## Li<sub>2</sub>CdSiS<sub>2</sub>Se<sub>2</sub> (Cc)
SevenNet-l3i5 (machine-learned potential) results
modulus of rigidity (Hill average): 14.83 GPa
Hill-averaged Young's modulus: 39.08 GPa
frequency of the highest optical mode at Γ in the computed cell: 498.0 cm^-1
E − E(Fmm2 ordering): -1.993 meV/atom
Poisson's ratio from the Hill-averaged bulk and shear moduli: 0.318
polycrystalline P-wave velocity: 4.035 km/s

## Cs<sub>2</sub>CuAuC<sub>4</sub> (P4/mmm)
BEEF-vdW results
modulus of rigidity (Hill average): 12.30 GPa
Hill-averaged Young's modulus: 31.89 GPa
second-order elastic constant C<sub>11</sub>: 21.91 GPa
second-order elastic constant C<sub>12</sub>: 11.38 GPa
second-order elastic constant C<sub>13</sub>: 0.59 GPa